When Tb4ZrAl15 [R-3m] is calculated with DFT-r2SCAN, the heat of formation is -0.46 eV atom⁻¹.

When orthorhombic CaScB3O7 [No. 35] is calculated with DFT-r2SCAN, the heat of formation is -3.06 eV atom⁻¹.

When hexagonal ScSiB [No. 187] is calculated with r²SCAN+rVV10, the heat of formation is -0.72 eV atom⁻¹.

When ZnInNS [R3m] is calculated with r²SCAN+rVV10, the heat of formation is -0.52 eV atom⁻¹.

When monoclinic Ag3In8Ga [No. 5] is calculated with DFT-r2SCAN, the heat of formation is -0.05 eV atom⁻¹.

When orthorhombic SrNb2O4 [No. 57] is calculated with DFT-HSE06, the heat of formation is -2.75 eV atom⁻¹.

When trigonal Mo2Re [No. 164] is calculated with r²SCAN+rVV10, the heat of formation is 0.04 eV atom⁻¹.

When monoclinic Cu10Mg5Hf3Ti2O20 [No. 12] is calculated with DFT-HSE06, the heat of formation is -2.15 eV atom⁻¹.